Computed values

Within r2SCAN, tetragonal YZr2Ti2 (#127) is found to have a plasma frequency of 3.07 eV, a rms Fermi velocity of 2.88 ×10⁵ m/s, a resistivity times mean free path of 15.7 ×10⁻¹⁶ Ω m², a lowest plasma frequency of 1.77 eV, a highest plasma frequency of 4.70 eV and a resistivity times mean free path along best axis of 6.91 ×10⁻¹⁶ Ω m².
trigonal Y2HfAs3 (#164) was studied in r2SCAN, where its absorption of a small sphere in water (400 to 700 nm) equals 11 μm²/μm³ and its absorption of a small sphere in water (700 to 1350 nm) equals 11 μm²/μm³.
Within r2SCAN+rVV10, rhombohedral Ba2AgP (#166) is found to have a calculated least direct gap of 0.93 eV.
Ba4Zn3Si (Pmm2) was studied in r2SCAN, where its resistivity times mean free path along worst axis equals 82.0 ×10⁻¹⁶ Ω m² and its spin polarisation of current equals -7 %.